DFT results

compound	space group	theory	result
Sr2Rh5Ge4	Fmmm	r²SCAN	n(Rh 4d) per atom summed over filled states 8.5; band center ε_4d − EF of occupied Rh states -2.78 eV; n(Ge 4s) per atom summed over filled states 1.5; band center ε_4s − EF of occupied Ge states -9.41 eV; n(Ge 4p) per atom summed over filled states 2.8; band center ε_4p − EF of occupied Ge states -3.76 eV
Au3AgLa3	Imm2	r²SCAN	n(La 5d) per atom summed over filled states 2.2; band center ε_5d − EF of occupied La states -2.29 eV; n(La 4f) per atom summed over filled states 0.2; band center ε_4f − EF of occupied La states -2.29 eV; n(Ag 4d) per atom summed over filled states 9.7; band center ε_4d − EF of occupied Ag states -5.20 eV